{"compound": "Mg2Co3In", "space_group": "Cmmm", "system": "using the Mg2Rh3In cell parameters", "method": "PBEsol", "remark": "doubtful", "net spin moment [μB per atom]": 0.17}
{"compound": "Fe5Ga", "space_group": "C2/m", "system": "+2.4% uniaxial strain along [010]", "method": "LDA", "net spin moment [μB per atom]": 1.89}
{"compound": "MnZn12", "space_group": "Im-3", "method": "HSE06", "net spin moment [μB per atom]": 0.31}
{"compound": "TiFe2Co2Au", "space_group": "Imm2", "method": "PBEsol+SOC", "remark": "doubtful", "net spin moment [μB per atom]": 1.07}
{"compound": "NiPd", "space_group": "R-3m", "system": "using the NiCu cell parameters", "method": "PBEsol", "net spin moment [μB per atom]": 0.45}
{"compound": "Sr8Co3Ru", "space_group": "Pm-3m", "method": "LDA", "remark": "doubtful", "net spin moment [μB per atom]": 0.16}
{"compound": "Mn3Ge", "space_group": "I4/mmm", "system": "+1% (100) biaxial strain", "method": "LDA", "remark": "not the ground state", "net spin moment [μB per atom]": 1.05, "expt.": "unstrained Mn3Ge (D0_22, I4/mmm): saturation moment per atom = 0.23 μB (298 K, composition Mn3.4Ge)"}
{"compound": "In2MnSnS4", "space_group": "I-42m", "method": "LDA", "net spin moment [μB per atom]": 0.00}
{"compound": "Mn5Si", "space_group": "Cmmm", "system": "at 4 GPa", "method": "AM05", "net spin moment [μB per atom]": 0.51}
{"compound": "Ti4MoCu3", "space_group": "P4/mmm", "system": "using the Ti4MoRu3 cell parameters", "method": "BEEF-vdW", "net spin moment [μB per atom]": 0.24}
{"compound": "cubic perovskite CaFeO3", "system": "using the SrFeO3 cell parameters", "method": "r2SCAN", "net spin moment [μB per atom]": 0.78}
{"compound": "KTiF2Cl2", "space_group": "P4/mmm", "method": "PBEsol", "net spin moment [μB per atom]": 0.17}